Calculations on Ag2ZnSiTe4 (space group #82) with r²SCAN yield a mass density of 5.69 g cm⁻³, a signed distance to the hull of all other phases (positive above) of -7 meV atom⁻¹ and a crystal binding energy relative to isolated atoms of 2.85 eV per atom.